formula  space group  system  theory  remark  result
La2SbSe  R-3m, rhombohedral  -  r²SCAN+SOC  doubtful: it includes the strain energy of another functional's geometry  E_form -1.9 eV per atom
RuTlF6  R-3m, rhombohedral  (11-20) face, 7.7 Å film  HSE06  -  electron affinity (EA) 6.5 eV
H2CuFe2As2O10  P-1, triclinic  neutral oxygen-site vacancy (next to 1 As and 1 Fe), 34-atom cell  r²SCAN+rVV10  not the ground state  net magnetic moment of the simulation cell (spin only) 22 μ_B; maximum local spin moment 4.038 μ_B
Na5NpO6  C2/m, monoclinic  neutral neptunium on the sodium site (site 2 of 3), 36-atom cell  PBEsol  doubtful  maximum local spin moment 1.960 μ_B
Fe3Ir  Pmmn, orthorhombic  -  optB88-vdW  -  net spin moment 0.0 μB per atom
thortveitite (scandium disilicate)  C2/m, monoclinic  rhenium-for-scandium substitution, 1 in 8  vdW-DF2  doubtful: it includes the strain energy of another functional's geometry  substitution energy E_sub 8.8 eV
ordered GaTe0.5S0.5  Cm, monoclinic  mercury-for-gallium substitution (site 1 of 6), 1 in 18  PET-OMat-S+D3(BJ) (machine-learned potential)  -  substitution energy E_sub 1.1 eV
Ba2IrO4  I4/mmm, tetragonal  -  SevenNet-0 (machine-learned potential)  -  E_form -1.9 eV per atom
Ti5WZn2  I4/mmm  (100) surface, 6.8 Å film  r²SCAN+SOC  -  density of states N(E) averaged over approximately E_F ± 0.2 eV 1.435 states/eV per atom
Fe7Co  Pmmm  neutral Fe vacancy (site 1 of 5), 32-atom cell, Co-rich  PBEsol  -  formation enthalpy 2.5 eV
Zn4Al3  P63/m, hexagonal  -  SevenNet-l3i5 (machine-learned potential)  -  V/N 16 A^3/atom
Ba2Zn4Ga3Ge  C222, orthorhombic  cadmium-for-gallium substitution (5-fold site), 1 in 9  r2SCAN  -  unit-cell edge length a 6.377 Å; unit-cell parameter b 6.385 Å; cell length c 10.90 Å; ⟨d_NN⟩ (dopant site, 5-fold coordination) 2.840 Å; ΔV_atom/V_atom 1.341 %